Formula & System & Theory & Remark & Result \\
\hline
amorphous mixed oxide of indium, gallium and zinc in the atomic proportions 2:1:3 & Zn atom (bonded to 4 O; 3.81 Å from the defect) at an O vacancy holding one H (charge +1; as H on metal; the missing O was bonded to 1 In, 2 Ga and 1 Zn; nearest metals Ga at 1.8 Å, Zn at 2.0 Å, Ga at 2.3 Å, In at 2.6 Å and In at 3.3 Å) & HSE06 on r2SCAN geometries & such values missed their lab check; a learned potential made the glass & zinc-67 quadrupolar coupling C_Q 17.7 MHz \\
gallium zinc oxide (amorphous, 1 Ga per 5 Zn) & Zn atom (bonded to 4 O at 1.86 to 2.06 Å), quenched, defect-free, sample ID 2 & r2SCAN with semicore states & such values missed their lab check; a learned potential made the glass & zinc-67 quadrupolar coupling C_Q 27.4 MHz \\
indium zinc oxide (amorphous, 1 In per 1 Zn) & Zn atom (bonded to 4 O; 2.13 Å from the defect) at an O vacancy holding one H (charge -1; as H on metal; the missing O was bonded to 2 In and 1 Zn; nearest metals In at 1.9 Å, Zn at 2.1 Å, In at 2.2 Å, In at 3.2 Å and Zn at 3.6 Å) & LAK on r2SCAN geometries & such values missed their lab check; a learned potential made the glass; the structure isn't a minimum in HSE06; it may ionize in a larger cell; metals trap two of the electrons, and in HSE06 such forms are almost never as stable as charge +1 & zinc-67 quadrupolar coupling C_Q 17.6 MHz \\
amorphous InGaZnO4 & Zn atom (bonded to 4 O and 1 H; to 4 O without the defect; 1.74 Å from the defect) at interstitial H (charge -1; as H on metal; nearest metals Zn at 1.6 Å, Zn at 1.7 Å, Ga at 2.5 Å, Ga at 2.8 Å and In at 3.5 Å) & HSE06 on r2SCAN geometries & such values missed their lab check; a learned potential made the glass; usually not the lowest form at this charge; includes a lasting rearrangement of the glass & zinc-67 quadrupolar coupling C_Q 27.4 MHz \\
amorphous mixed oxide of indium, gallium and zinc in the atomic proportions 1:2:1 & Zn atom (bonded to 4 O at 1.92 to 2.08 Å), quenched, defect-free, sample ID 4 & r2SCAN & such values missed their lab check; a learned potential made the glass & zinc-67 quadrupolar coupling C_Q -15.6 MHz; electric-field-gradient (EFG) asymmetry η 0.71 \\
amorphous In-Zn oxide (In:Zn = 1:3) & Zn atom (bonded to 4 O at 1.93 to 2.34 Å), defect-free, quenched sample 2 & r2SCAN & such values missed their lab check; a learned potential made the glass & zinc-67 quadrupolar coupling C_Q 44.8 MHz; electric-field-gradient (EFG) asymmetry η 0.37 \\
indium zinc oxide (amorphous, 1 In per 2 Zn) & Zn atom (bonded to 5 O at 1.99 to 2.21 Å), quenched, defect-free, sample ID 2 & HSE06 on r2SCAN geometries & such values missed their lab check; a learned potential made the glass & zinc-67 quadrupolar coupling C_Q 11.9 MHz \\
amorphous In-Ga-Zn oxide (In:Ga:Zn = 1:1:2) & Zn atom (bonded to 4 O; 3.35 Å from the defect) at an O vacancy holding one H (charge +1; as H on metal; the missing O was bonded to 1 In and 2 Zn; nearest metals Zn at 1.8 Å, Zn at 1.9 Å, In at 2.8 Å, Zn at 2.8 Å and Zn at 3.3 Å) & LAK on r2SCAN geometries & such values missed their lab check; a learned potential made the glass; the sign means little, as η is near 1 & zinc-67 quadrupolar coupling C_Q 13.7 MHz \\
amorphous mixed oxide of indium, gallium and zinc in the atomic proportions 3:1:2 & Zn atom (bonded to 4 O; 2.56 Å from the defect) at interstitial H (charge -1; as H on metal; nearest metals Zn at 1.8 Å, In at 1.8 Å, Ga at 2.3 Å, Zn at 2.6 Å and In at 3.5 Å) & r2SCAN & such values missed their lab check; a learned potential made the glass; usually not the lowest form at this charge & zinc-67 quadrupolar coupling C_Q 21.2 MHz; electric-field-gradient (EFG) asymmetry η 0.55 \\
amorphous mixed oxide of indium, gallium and zinc in the atomic proportions 1:3:6 & Zn atom (bonded to 5 O at 1.96 to 2.35 Å), quenched, defect-free, sample ID 2 & LAK on r2SCAN geometries & such values missed their lab check; a learned potential made the glass; the sign means little, as η is near 1 & zinc-67 quadrupolar coupling C_Q -17.2 MHz \\
gallium zinc oxide (amorphous, 1 Ga per 1 Zn) & Zn atom (bonded to 4 O; 3.61 Å from the defect) at interstitial H (charge -1; as a hydroxyl; nearest metals Ga at 2.3 Å, Zn at 2.5 Å, Zn at 2.8 Å, Zn at 2.9 Å and Zn at 3.0 Å) & r2SCAN & such values missed their lab check; a learned potential made the glass; metals trap two of the electrons, and in HSE06 such forms are almost never as stable as charge +1; includes a lasting rearrangement of the glass & zinc-67 quadrupolar coupling C_Q 16.0 MHz; electric-field-gradient (EFG) asymmetry η 0.58 \\
amorphous mixed oxide of indium, gallium and zinc in the atomic proportions 1:1:4 & Zn atom (neighbours O at 2.02, 2.04, 2.08, 2.13, 2.35 and 2.36 Å; nearest metal Zn at 2.71 Å; 2.47 Å from the defect) at interstitial H (charge +1; as a hydroxyl; nearest metals Zn at 2.4 Å, Zn at 2.4 Å, Zn at 2.5 Å, Zn at 2.7 Å and Zn at 2.8 Å) & LAK on r2SCAN geometries & such values missed their lab check; a learned potential made the glass & zinc-67 quadrupolar coupling C_Q -17.3 MHz; electric-field-gradient (EFG) asymmetry η 0.24 \\
amorphous mixed oxide of indium, gallium and zinc in the atomic proportions 5:1:6 & Zn atom (bonded to 3 O; to 5 O without the defect; 3.32 Å from the defect) at interstitial H (charge -1; as a hydroxyl; nearest metals Zn at 2.3 Å, Zn at 2.3 Å, Zn at 2.5 Å, In at 2.6 Å and Ga at 2.7 Å) & LAK on r2SCAN geometries & such values missed their lab check; a learned potential made the glass; it may ionize in a larger cell; metals trap two of the electrons, and in HSE06 such forms are almost never as stable as charge +1; includes a lasting rearrangement of the glass & zinc-67 quadrupolar coupling C_Q 32.7 MHz \\
gallium zinc oxide (amorphous, 1 Ga per 2 Zn) & Zn atom (bonded to 4 O at 1.92 to 2.09 Å), quenched, defect-free, sample ID 2 & r2SCAN & such values missed their lab check; a learned potential made the glass & zinc-67 quadrupolar coupling C_Q 22.2 MHz; electric-field-gradient (EFG) asymmetry η 0.74 \\
amorphous In-Ga-Zn oxide (In:Ga:Zn = 4:2:3) & Zn atom (bonded to 4 O; to 3 O without the defect; 3.46 Å from the defect) at interstitial H (charge -1; as H on metal; nearest metals In at 1.9 Å, In at 1.9 Å, Zn at 3.5 Å, Zn at 3.5 Å and In at 3.6 Å) & HSE06 on r2SCAN geometries & such values missed their lab check; a learned potential made the glass; usually not the lowest form at this charge; includes a lasting rearrangement of the glass; the sign means little, as η is near 1 & zinc-67 quadrupolar coupling C_Q -34.2 MHz \\
amorphous mixed oxide of indium, gallium and zinc in the atomic proportions 10:1:1 & Zn atom (bonded to 5 O; 3.46 Å from the defect) at interstitial H (charge -1; as H on metal; nearest metals In at 1.8 Å, In at 1.9 Å, Ga at 3.1 Å, Ga at 3.3 Å and In at 3.3 Å) & HSE06 on r2SCAN geometries & such values missed their lab check; a learned potential made the glass; usually not the lowest form at this charge; includes a lasting rearrangement of the glass & zinc-67 quadrupolar coupling C_Q 14.2 MHz \\